| Compound | Case | Method | Remark | Core-level O 1s binding energy (from the vacuum level of the adsorbate-free surface, calibrated to one measured line) [eV] | Core-level O 1s binding-energy shift (relative to the substrate's own line) [eV] |
|---|---|---|---|---|---|
| In$_2$O$_3$(111) (bixbyite, hydroxylated, bridging OH: 3.4 nm⁻²) | surface O atom (bonded to H and In, and to Hf of the adsorbate; 0.5 Å above the adsorbate-free surface's top heavy atom) beside reacted Hf(NMe2)4 (turned into C8H25HfN4 (with H from the slab, on In and O)), coverage 0.56 per nm² | PBEsol ΔSCF on r2SCAN+rVV10 geometries | its lab check passed, but had no case like this; other products may be lower | 535.64 | 1.59 |